Calculated properties

1. CaRu2As2 in I4/mmm, r2SCAN structure: r2SCAN + spin-orbit coupling + Boltzmann transport with a constant mean free path (remark: not checked against measurements) orbital contribution to the transverse MR ratio (3-axis avg., B·λ = 100 T·nm) 0.37 %, orbital contribution to the transverse MR ratio (3-axis avg., B·λ = 1000 T·nm) 15 %, longitudinal orbital magnetoresistance Δρ/ρ at Bℓ = 100 T nm, averaged over three axes 0.13 %, longitudinal orbital magnetoresistance Δρ/ρ at Bℓ = 1000 T nm, averaged over three axes 5.1 %
2. H_i point defect near the interface of a-Al2O3 on a-InGa3Zn2O8, 0.6 Å into the amorphous InGa3Zn2O8 from interface 1, bonded to 1 O at charge +1, bonded to 1 Ga + 1 Zn at charge -1: HISS (remark: one site in one model; the H stays a proton, with its electrons on the stack's own atoms; not converged with the cell's size; its depth differs with its charge; the same calculation in HSE06 missed its lab check) effective correlation energy U_eff at charge state 0 -2.89 eV
3. hydroxylated monoclinic ZrO2(-111), with 4.5 bridging OH per nm², reaction O-H* + MoO2Cl2 → O-MoO2Cl* + HCl at a full inhibitor layer of acetylacetone (enol) (bound by Hacac + OH* → C5H7O2* + H2O; 3.0 per nm²), 1.33 nm² cell, gas at 10 Pa: transition-state theory on optB88-vdW//r2SCAN+rVV10 (remark: not checked against measurements; with estimated vibrations) Arrhenius activation energy Ea with the adsorbed state as initial state, T = 400 °C 1.12 eV, log10 of the rate constant from the adsorbed state in s⁻¹ at 400 °C 4.9, log10 of the backward rate constant (s⁻¹) at 400 °C 5.6, Arrhenius activation energy of the gaseous product's desorption step, 400 °C 0.44 eV, log10 k_des (k_des in s⁻¹) for the gaseous product at 400 °C 11.9, log10 of the reaction probability per surface collision at 400 °C -8.4
4. amorphous In-Ga mixed oxide with a molar In-to-Ga ratio of 1:1, O atom (bonded to 2 In and 1 Ga at 1.84 to 2.23 Å), defect-free, quenched sample 2: LAK on r2SCAN geometries (remark: such values missed their lab check; a learned potential made the glass; the sign means little, as η is near 1) C_Q (e²qQ/h) of ¹⁷O -3.92 MHz
5. rutile SnO2 in P4_2/mnm, Mg replacing Sn (Mg_Sn), charge -1, spin 1/2, about Cs symmetry, nucleus: Sn with 6 O at 2.02 to 2.09 Å, 4.78 Å from the atom with the most spin, mean of 2 alike: HSE06 spin density integrated over the atom's Voronoi cell 0.000 electrons, integrated d spin density inside the atomic PAW sphere 0.001 electrons
6. amorphous SiO2 network averaging 1/6 OH group per Si atom (model stoichiometry Si36O75H6), reaction Si-O + HCl → Si-Cl + H-O of one molecule with one Si-O bond, at one 1.61 Å bond picked for a low product, with the attacked Si bonded to 4 O, and the leaving O to 2 Si at an angle of 141° to the bond: r2SCAN on r2SCAN+rVV10 geometries (remark: not checked against measurements; the glass is a bond-switching model) E(pre-reaction complex) − E(empty glass) − E(free molecule) 0.06 eV
7. amorphous InGaZnO4, Ga atom (bonded to 5 O; 3.12 Å from the defect) at an O vacancy holding two H (charge +2; as one H on metal and a hydroxyl; the missing O was bonded to 2 Ga and 1 Zn; nearest metals Ga at 2.0 Å, Zn at 2.1 Å, Ga at 2.5 Å, Ga at 3.1 Å and In at 3.4 Å): LAK on r2SCAN geometries (remark: such values missed their lab check; a learned potential made the glass) ⁷¹Ga quadrupole coupling C_Q (eQV_zz/h) -12.9 MHz
8. Ru (0001), bare, reaction Ru(tmm)(CO)3 → Ru(tmm)(CO)2* + CO* (Ru(tmm)(CO)3 = tricarbonyl(trimethylenemethane)ruthenium) at a full inhibitor layer of benzaldehyde (bound by benzaldehyde → C7H5O* + ½ H2; 2.5 per nm²), less one molecule per cell,, 1.57 nm² cell: r2SCAN+rVV10 (remark: the inhibitors move aside, over an unknown barrier) shorter reacting Ru-C distance at the transition state 2.18 Å, larger reactive Ru-C separation at the transition state 2.91 Å, Ru–Ru distance at the reaction center in the transition-state structure 2.89 Å
9. gas-phase ion-pair formation e⁻ + SbH2(OiPr) → SbH2⁻ + OiPr⁺ (rearranged) + e⁻: B2GP-PLYP-D3(BJ)//ωB97X-D3(BJ) (remark: not checked against measurements) thermodynamic threshold energy at 0 K 7.16 eV
10. tetragonal (P42/nmc) Hf0.5Zr0.5O2 with Be on 3.12% of the cation sites and compensating vacancies on 1.56% of the O sites, clamped to the polar phase's (001) plane at +2% biaxial strain, in its own lowest orientation, one quasi-random Zr16Hf15BeO63 cell: PBEsol (remark: not checked against measurements; the tetragonal cell is distorted, and is tetragonal only on average) direction-averaged optical permittivity 4.98
11. free-standing (111) slab of monoclinic (P21/c) HfO2 with 5 cation layers, with 3 H2O taken up on each face per 49 Å² cell: r2SCAN+rVV10 (remark: not checked against measurements) cation interlayer distance d_1,2, counted from the surface and averaged over the two sides of the slab 2.821 Å, cation interlayer distance d_2,3, counted from the surface and averaged over the two sides of the slab 2.815 Å
12. Mo (110), bare, bis(ethylbenzene)molybdenum adsorbed on a full inhibitor layer of ethanol (bound by EtOH → C2H5O* + ½ H2; 5.9 per nm²), 1.54 nm² cell: r2SCAN+rVV10 (remark: not checked against measurements) adsorption energy for molecular (undissociated) adsorption, negative if favorable -0.50 eV
13. elementary step CH3NHC* + * → CH2NHC* + H* on Ir(111): RPBE//rev-vdW-DF2 Ea from the adsorbed reactant 1.18 eV
14. W (110), bare, reaction HfCl4 → HfCl3* + Cl* at a full inhibitor layer of C6H6 (bound by C6H6 → C6H5* + ½ H2; 2.7 per nm²), 1.48 nm² cell, gas at 10 Pa: transition-state theory on rev-vdW-DF2//r2SCAN+rVV10 (remark: not checked against measurements; from a constrained structure, not a true saddle; the product can fall back, so it assumes a further step that takes 1 s; the top may be a constrained point on the way into the layer; with estimated vibrations) log10 of the net rate per site in s⁻¹ at 150 °C, ignoring competing reactions -10.4, log10 of the net rate per site in s⁻¹ at 250 °C, ignoring competing reactions -11.1, log10 of the net rate per site in s⁻¹ at 350 °C, ignoring competing reactions -11.5
15. Co (0001), bare, reaction Ru(tmm)(CO)3 → C7H5O3Ru* + H* (by C-H scission; Ru(tmm)(CO)3 = tricarbonyl(trimethylenemethane)ruthenium) at a full inhibitor layer of acetic acid (bound by AcOH → C2H3O2* + ½ H2; 6.8 per nm²), less one molecule per cell,, 1.47 nm² cell: r2SCAN+rVV10 (remark: an unconfirmed saddle; the inhibitors move aside, over an unknown barrier) C–H distance between the reacting atoms in the transition state 1.67 Å, H–Co distance between the reacting atoms in the transition state 1.54 Å, C–Co distance between the reacting atoms in the transition state 2.08 Å
16. gas-phase complex formed between PtCl2(CO)2 and (CH3)3CNH2 before protolysis releases HCl and leaves Pt((CH3)3CNH)Cl(CO)2, singlet: PBE0-D3(BJ)//ωB97X-D3(BJ) (remark: not checked against measurements) H(298 K) − ΣH(free reactants, 298 K) -30.7 kJ mol⁻¹
17. gaseous HfCl2(OEt), name: dichloro(ethoxo)hafnium: r2SCAN-D4//ωB97X-D3(BJ) (remark: not checked against measurements) vertical IE 7.39 eV, AIE 7.04 eV, vertical electron affinity (VEA) 0.72 eV, adiabatic electron affinity Eea 0.74 eV, E(neutral) − E(anion) at the anion's equilibrium geometry 0.85 eV
18. MoSi2 in I4/mmm, free-standing 1.19 nm thick (101) film, 12 atomic layers, both faces Si-terminated and cut 0.99 Å above the next Mo layer: RPBE on rescaled r2SCAN geometries (remark: this method missed its lab check on elements' work functions) work function 4.89 eV
19. amorphous In-Zn mixed oxide with a molar In-to-Zn ratio of 1:3, O atom (bonded to 1 In and 3 Zn at 1.94 to 2.09 Å), defect-free, quenched sample 4: HSE06 on r2SCAN geometries (remark: such values missed their lab check; a learned potential made the glass; the sign means little, as η is near 1) C_Q (e²qQ/h) of ¹⁷O 1.77 MHz
20. isolated system of one neutral zirconium atom and one neutral bismuth atom, lowest electronic state found, spin-unrestricted: scalar-relativistic CCSD(T) (remark: less sure, as one determinant describes the pair poorly; unlike r2SCAN's) Nα − Nβ at R = 1.8 Å 1
21. second transition state in the aqueous cleavage of the Si-O bond of Si(OSiH3)2(SiH3)-OSiH3 (a cluster model of silicon's native oxide) by F⁻, 3 further explicit waters, etchant at 1 mol/L, associative path; at this point: Si-O breaks: ωB97M-V/SMD//B3LYP-D4 Si-O WBO (bond to leaving group) 0.14, q_IAO(central Si) 1.55 e, leaving-oxygen IAO charge -1.03 e
22. polar orthorhombic (Pca21) ZrO2 with Cd on 9.38% of the cation sites and compensating vacancies on 4.69% of the O sites, stress-free, one quasi-random Zr29Cd3O61 cell, single domain, axis 1 the long one and 3 along the polarization as counted from fluorite: r2SCAN+rVV10 (remark: not checked against measurements; the polar phase is strongly distorted) elastic tensor component C44 61 GPa, elastic tensor component C55 52 GPa, elastic tensor component C66 68 GPa
23. tetragonal (P42/nmc) Hf0.5Zr0.5O2 with Y on 12.5% of the cation sites and compensating vacancies on 3.12% of the O sites, stress-free, one quasi-random Hf14Zr14Y4O62 cell: r2SCAN+rVV10 effective coordination number of O 3.5, mean O bond length 2.165 Å
24. single Mo adatom on W-substituted Ta(110) (W in 1/4 of the top layer): transition-state theory on PBEsol with r2SCAN+rVV10's prefactor (remark: not checked against measurements; the added element's arrangement is assumed) rate constant k_hop(25 °C) per path, easiest direction 2e-08 s⁻¹, rate constant k_hop(100 °C) per path, easiest direction 0.00023 s⁻¹, rate constant k_hop(250 °C) per path, easiest direction 9.8 s⁻¹, rate constant k_hop(400 °C) per path, easiest direction 3600 s⁻¹